First-principles data

| Crystal | Method | Remark | Result |
|---|---|---|---|
| Pd16S7(110) on a BP(110) substrate | r2SCAN+rVV10 | this method failed a lab check: work of separation | work of separation W_sep 2.85 J/m² |
| CaO(001) (rock salt type) with a W(110) overlayer | r2SCAN+rVV10 | this method failed a lab check: a work of adhesion's change between two substrates | work of separation W_sep 1.12 J/m²; adhesion energy Wad (capped at twice the metal's surface energy) 1.12 J/m²; contact angle θ 136 degrees |
| Pnma YFeO3(110) on Cmc21 Si2N2O(110) | r2SCAN+rVV10 | - | work of separation W_sep 2.49 J/m²; shortest distance across the interface 1.65 Å; interface dipole Δ -2.64 eV |
| C2/m NbAs2(001) on R3m BaTiO3(11-20) | r2SCAN+rVV10 | this method failed a lab check: work of separation | work of separation W_sep 1.67 J/m² |